Computed values

When vacancy-mediated Si diffusion in ZrN [Fm-3m] (substitutional on the Zr site, paired with V_Zr) is calculated with RPBE on r2SCAN geometries (remark: not checked against measurements), the solute-vacancy binding energy (positive if they attract) is 0.44 eV. When vacancy-mediated Ni diffusion in MoN [Pnma] (on the Mo site, paired with a V_Mo, axes b < c < a) is calculated with optB86b-vdW on r2SCAN geometries (remark: not checked against measurements; the perfect host can distort, which makes this less sure), the solute-vacancy binding energy (positive if they attract) is 0.38 eV. When Ru migration by the vacancy mechanism in Ti3SiC2 [P63/mmc] (on Si's site, paired with a vacancy of Si) is calculated with RPBE on r2SCAN geometries (remark: not checked against measurements), the solute-vacancy binding energy (positive if they attract) is 0.03 eV. We ran r²SCAN on vacancy-mediated Ag diffusion in HfN [Fm-3m] (substitutional on the Hf site, paired with V_Hf) (remark: not checked against measurements) and found that its solute-vacancy binding energy (positive if they attract) is -0.02 eV.